Calculated properties

outward migration of boron at W(100), 1.2 B atoms/nm², from its most stable site up to 2.15 Å deep to that on the surface
functional: rev-vdW-DF2 + harmonic transition-state theory
remark: not checked against measurements; a host atom moved far off its site; the saddle leads to a state with a displaced host atom
log10 k (k in s⁻¹) at 200 °C: 5.7
log10 k (k in s⁻¹) at 300 °C: 7.0
log10 k (k in s⁻¹) at 400 °C: 8.0